First-principles data

## C₄H₂N₂O₄ (space group P2₁/c, #14), at 4.5 GPa
rVV10 results
min. optical phonon freq. at Γ (imag. as negative): 105.8 cm⁻¹

## ScOI (space group Pmmn)
vdW-DF-cx results
mh* (harmonic average over directions): 0.893 mₑ